Task: estimate the DFT-LDA result for a parallel bilayer of CdCl2 on GaSe in AbbA AbC stacking (site letters run upward, cations lowercase and anions uppercase, layers constrained to equal in-plane lattice constants) (remark: not checked against measurements).
Answer: E_rel vs. AbbA BcA stacking 47.68 meV per unit cell, distance from the top atomic plane of the lower layer to the bottom atomic plane of the upper layer 3.675 Å and potential step ΔV (upper minus lower vacuum) 9.7 mV

Task: estimate the rev-vdW-DF2 result for a bilayer of SnSSe (S-Sn-Se from the bottom) on GaSe in AbbA CaB stacking (sites lettered from the bottom, anions in capitals, strained to a common lattice) (remark: not checked against measurements; sensitive to the choice of valence shells).
Answer: E_rel vs. AbbA BcA stacking 9.33 meV per unit cell and distance from the top atomic plane of the lower layer to the bottom atomic plane of the upper layer 3.056 Å

Task: estimate the rev-vdW-DF2 result for a parallel bilayer of MgBr2 on GaSe midway between AbbA BcA and AbbA CaB stacking (site letters run upward, cations lowercase and anions uppercase, layers constrained to equal in-plane lattice constants) (remark: not checked against measurements; sensitive to the choice of valence shells).
Answer: E_rel vs. AbbA BcA stacking 11.86 meV per unit cell and distance from the top atomic plane of the lower layer to the bottom atomic plane of the upper layer 3.374 Å